Simulation summary

With r²SCAN, we obtain for Ta2InN2 [I4/mmm, tetragonal] a magnetic moment per atom of 0.0 μB/atom. With HSE06, we obtain for Re2CaBaO6 [P42/nmc, tetragonal] a magnetic moment per atom of 0.0 μB/atom.